DFT results

formula & system & functional & remark & thermochemical threshold at 0 K [eV] \\
\hline
gas-phase ion-pair formation e⁻ + EtCHO → CH3CH2CO⁺ + H⁻ + e⁻ & parent molecule: propanal & PBE0-D3(BJ)//ωB97X-D3(BJ) & not checked against measurements & 9.92 \\
gas-phase dissociative electron attachment e⁻ + GaMe2(OH) → GaMe2⁻ + OH & - & r²SCAN-D4//ωB97X-D3(BJ) & not checked against measurements & 3.65 \\
gas-phase negative ion formation via e⁻ + AlH2(OH) → AlH(OH) + H⁻ & - & PBE0-D3(BJ)//ωB97X-D3(BJ) & not checked against measurements & 2.78 \\
gas-phase negative ion formation via e⁻ + ZrHF → ZrH + F⁻ & - & ωB97M-V//ωB97X-D3(BJ) & not checked against measurements; a ground state's spin is unsure & 3.46 \\